FeSi-type AlPt, palladium at the aluminum position (Pd_{Al}), substituted fraction x = 1/16 by PET-OMat-S (machine-learned potential) → substitutional energy 1.79 eV
AgIn2MnSSe3 (space group Cm, monoclinic) by GGA-PBEsol → mean density of states in a window of roughly ±0.4 eV centred on EF 0.310 states/eV per atom, spin polarization around the Fermi energy -53.56 %, largest local spin magnetic moment μ_spin 3.796 Bohr magnetons, ΔH_mix relative to MnAgIn2Se4 (I-42m) and MnAgIn2S4 (I-42m) 0.934 meV/atom
LaPt2ScZn(100) slab (space group I-4m2, tetragonal), slab thickness = 8.1 Å by MS-B86bl → mean density of states in a window of roughly ±0.2 eV centred on EF 0.744 states/eV per atom
O6SeW (space group R-3, rhombohedral) by r²SCAN → reciprocal of the direction-averaged inverse hole effective mass 2.265 m_0, ΔH_mix relative to WO3 (R-3c) and SeO3 (R-3c) -10.54 meV/atom
Ge3NbSiTi (space group C2, monoclinic) by PET-OMat-S (machine-learned potential) → VRH shear modulus G 89.69 GPa, isotropic Young's modulus in the Voigt–Reuss–Hill (VRH) scheme 218.7 GPa, Hill-averaged Poisson ratio 0.219, polycrystalline longitudinal elastic wave velocity vl 6.085 km/s, transverse wave speed cT in a polycrystalline solid 3.650 km/s, elastic-constant Debye temperature TD 478.1 K
CoIn4Pd (space group P4/mmm, tetragonal) by GGA-PBEsol → K0 96 GPa
TaCr2 (space group Fd-3m), Li substituting for Cr, 25% Li by PBEsol+DMFT → maximum long-time d-shell magnetic moment in the paramagnetic phase 0.181 Bohr magnetons, max. d-shell μ_inst 1.972 Bohr magnetons
CuPd2Ta(100) slab (space group I4/mmm, tetragonal), slab thickness = 5.8 Å by HSE (remark: doubtful: it includes the strain energy of another functional's geometry) → surface energy σ 2.27 J m-2
CaZnSn (space group F-43m), (110) surface, 7.0 Å film by HSE → ionization potential 3.96 eV
Ge5S3SnTe3 (space group P1, triclinic), gallium at the germanium position (Ga_{Ge}) (site 3 of 5), substituted fraction x = 1/10 by AM05 → calculated gap between the highest occupied and lowest unoccupied levels 0.000 eV
Sr2Zn4AlSn3 (space group P-4m2), Y substituting for Sr, 1 in 8 by r²SCAN → mean density of states in a window of roughly ±0.4 eV centred on EF 0.212 states/eV per atom
MoN (space group P6_3/mmc, hexagonal), platinum at the molybdenum position (Pt_{Mo}) (site 2 of 2), substituted fraction x = 1/16 by GGA-PBEsol → mean density of states in a window of roughly ±0.4 eV centred on EF 0.429 states/eV per atom